CuZnAsCl (Cm, monoclinic); LDA (remark: doubtful); DOS near E$_{F}$ (about ±0.4 eV) 0.234 states/eV per atom
ZrCoP (Pnma, orthorhombic); GGA-PBE; largest single-site spin moment (m$_{max}$) 0.000 μ_B